Calculated properties

Compound & Symmetry & Case & Theory & Remark & Result \\
\hline
Ti$_5$B$_6$ & Cmmm, No. 65 & zirconium incorporated on the titanium sublattice (site 3 of 3), substitution level 1/20 & DFT-r2SCAN & - & density of states within about 0.4 eV of the Fermi level 0.447 states/eV per atom \\
Ba$_2$SnTe$_3$ & P$\bar{1}$, No. 2 & iodine incorporated on the tellurium sublattice (5-fold site), substitution level 1/18 & DFT-r2SCAN & doubtful & substitution energy 0.33 eV \\